HSE06 predicts that Hf-site Ca paired with Hf-site Nb (CaHf–NbHf) in monoclinic HfO2 [No. 14] (charge -2, spin 1/2, about C1 symmetry, nucleus: Hf with 7 O at 2.06 to 2.26 Å, 3.44 Å from the atom with the most spin) (remark: hardly checked against measurements for such a metal; the isotropic part lacks core polarization) has a hafnium-177 hyperfine interaction tensor eigenvalue closest to zero of 7.58 MHz, a hafnium-177 hyperfine interaction tensor eigenvalue with the middle absolute value of 7.95 MHz and a largest-magnitude principal value of the ¹⁷⁷Hf hyperfine tensor of 8.24 MHz.